Simulation summary

r2SCAN on HSE06 geometries run on monoclinic HfO2, point defect Os_Hf, charge -3, spin 1/2, about C1 symmetry, nucleus: O with 1 Os at 2.08 Å and 3 Hf at 2.10 to 2.22 Å, 2.08 Å from the atom with the most spin (remark: this charge is never the stable one) finished: quadrupole coupling eQVzz/h of ¹⁷O = -3.01 MHz, net spin on the atom (in its Voronoi cell) = 0.011 electrons